{"formula": "La6RuNi4Al3Sn", "sg": "P-6m2", "case": "neutral Ru-on-Al antisite, 30-atom cell", "xc": "r2SCAN", "remark": "doubtful: the average over energy may be far from the value at the Fermi level itself, and can even change the other way", "density of states N(E) averaged over approximately EF ± 0.4 eV [states/eV per atom]": 0.767}
{"formula": "tetragonal YTaO4", "sg": "I41md", "case": "(110) slab, d_slab = 7.3 Å", "xc": "sX-LDA", "E_vac − E_VBM [eV]": 8.5}
{"formula": "VPtGa", "sg": "I4mm", "case": "(100) surface, 9.7 Å film", "xc": "v2-sregTM", "density of states N(E) averaged over approximately EF ± 0.2 eV [states/eV per atom]": 0.542}
{"formula": "FeIr5", "sg": "Cm", "case": "(010) surface, 4.1 Å film", "xc": "HSE12s", "density of states N(E) averaged over approximately EF ± 0.2 eV [states/eV per atom]": 0.485, "degree of spin polarisation around EF [%]": -3.66, "maximum site-projected spin moment [μB]": 3.903}